When Ni on Si's site at the Si core of the Frank partial of vacancy type in SiC (space group P63mc) (4H polytype, Burgers vector 1/4[0001], line along ⟨11-20⟩, fault plane (0001), lowest core structure found, one defect per 12.3 Å of line) is calculated with dielectric-dependent r2SCAN hybrid on r2SCAN geometries (remark: the same calculation in r2SCAN missed its lab check in Si; the clean core has a lower form, which was corrected for), the binding energy to the dislocation in charge state -1 (positive = attractive) is 2.26 eV.
When the reaction HfH(cyclo[CCHCHCHCH])(Cp)* → Hf(cyclo[CCHCHCHCH])(Cp)* + H* on Hf/N-terminated HfN(100) is calculated with harmonic transition-state theory on RPBE//rev-vdW-DF2, the log10 of the forward rate constant in s⁻¹ at 200 °C is 1.3, the log10 of the forward rate constant in s⁻¹ at 300 °C is 3.4, the log10 of the forward rate constant in s⁻¹ at 400 °C is 4.9 and the log10 of the reverse rate constant in s⁻¹ at 300 °C, per site at unit coverages is 7.6.
We ran harmonic transition-state theory on rev-vdW-DF2 on Cu(dmap)2* → Cu(CH3N(CH3)CH2CH(CH2)O)(dmap)* + H* on the Al-terminated θ-CuAl2(001) slab precovered with 2.7 adsorbed CH3CH(CH2)CH3 per nm² (1.83 nm² cell, dmap: 1-dimethylamino-2-propoxide) (remark: this method missed its lab check on clean surfaces' barriers; the surface itself rearranges; the layer rearranges into a higher form than its reference, and a lower one may exist; the search may have missed a lower arrangement of the layer; may be too fast, as any rise to the separated fragments isn't counted) and found that its log10 of the forward rate constant in s⁻¹ at 200 °C is -4.4, its log10 of the forward rate constant in s⁻¹ at 300 °C is -1.4 and its log10 of the forward rate constant in s⁻¹ at 400 °C is 0.7.
We ran HSE06 on B on Ga's site next to interstitial Ga in wurtzite GaN (space group P63mc) (charge 0, spin 1/2, about Cs symmetry, nucleus: N with 4 Ga at 1.94 to 1.95 Å, 3.74 Å from the atom with the most spin, mean of 2 alike) and found that its spin-up minus spin-down p occupation in the atom's PAW sphere is 0.017 electrons.